[PW91] AlGa₃In₂Sb₆ (space group P31m, No. 157) (remark: doubtful: it includes the strain energy of another functional's geometry): energy of mixing from InGaSb2 and AlGaSb2 in the P3m1 structure = -3.052 meV/atom